Crystal & Space group & Case & observed & Functional & Result \\
\hline
Zn2SiTe4 & I-42m & - & - & r²SCAN+rVV10 & density 5.33 g/cm³; energy above competing phases 13 meV/atom; cohesive energy 2.93 eV/atom \\
orthorhombic magnesium chloride (MgCl$_2$) & Cmce, orthorhombic & - & MgCl2 (hexagonal, R-3m): density 2320 kg/m³ (298 K) & vdW-DF-cx & density 2.28 g/cm³ \\
monoclinic lithium metagermanate (Li$_2$GeO$_3$) & P2$_1$/c, monoclinic & - & Li2GeO3 (orthorhombic, Cmc21): density 3.53 g/cm³ & PBEsol & density 3.36 g/cm³ \\
orthorhombic cobalt(II,III) oxide (Co$_3$O$_4$) & Cmmm, orthorhombic & - & Co3O4 (cubic, Fd-3m): density 6.07 g/cm³ (298 K) & r²SCAN+U & density 5.81 g/cm³; energy above competing phases 163 meV/atom; states at Fermi level 0.20 per eV per atom \\
rhombohedral Na$_4$O$_{12}$P$_3$V$_2$ & R$\bar{3}$c, rhombohedral & - & - & r²SCAN & density 3.24 g/cm³; energy above competing phases 6 meV/atom; cohesive energy 5.24 eV/atom; states at Fermi level 0.30 per eV per atom \\
Bi2WO6 & Aea2 & no spin & Bi2WO6 (Pca21): density 9.5 g/cm³ & r²SCAN & density 9.23 g/cm³; cohesive energy 5.13 eV/atom \\
Li2MgBi & F-43m & - & - & r²SCAN & density 4.59 g/cm³; energy above competing phases 216 meV/atom; states at Fermi level 0.28 per eV per atom \\
hexagonal CdEuSi & P6$_3$mc, hexagonal & - & - & r²SCAN & density 6.77 g/cm³; cohesive energy 3.10 eV/atom; states at Fermi level 0.16 per eV per atom \\
orthorhombic BaGa$_2$Te$_4$ & Cccm, orthorhombic & - & - & r²SCAN & density 5.18 g/cm³; energy above competing phases -50 meV/atom; cohesive energy 3.35 eV/atom \\
orthorhombic BaBr$_3$Cs & Pnma, orthorhombic & - & BaBr3Cs (phase not stated): density 3.8 g/cm³ (single crystal, Eu-doped) & r²SCAN & density 3.70 g/cm³; energy above competing phases 40 meV/atom; cohesive energy 3.65 eV/atom \\
cubic SnV$_3$ & Pm$\bar{3}$n, cubic & - & - & r²SCAN & density 7.10 g/cm³; energy above competing phases -19 meV/atom; cohesive energy 4.47 eV/atom; states at Fermi level 0.18 per eV per atom \\
tetragonal Al$_4$MnPt$_{15}$ & P4/mmm, tetragonal & - & - & r²SCAN & density 17.37 g/cm³; energy above competing phases 17 meV/atom; cohesive energy 5.82 eV/atom; states at Fermi level 0.73 per eV per atom \\
rhombohedral GaN$_3$ZnZr & R3m, rhombohedral & - & - & r²SCAN & density 6.19 g/cm³; energy above competing phases 15 meV/atom; cohesive energy 5.01 eV/atom \\
monoclinic Cl$_2$F$_2$O$_2$P$_2$ & P2$_1$/m, monoclinic & - & - & r²SCAN+rVV10 & density 2.23 g/cm³; cohesive energy 4.02 eV/atom \\
tetragonal MnO$_4$V$_2$ & I4$_1$/amd, tetragonal & - & MnO4V2 (cubic spinel, Fd-3m): density 4.76 g/cm³ (pycnometry) & r²SCAN & density 4.86 g/cm³; cohesive energy 5.89 eV/atom \\
hexagonal EuH$_3$Pt$_5$ & P6mm, hexagonal & - & - & r²SCAN & density 14.89 g/cm³; energy above competing phases 97 meV/atom; cohesive energy 4.52 eV/atom; states at Fermi level 0.61 per eV per atom \\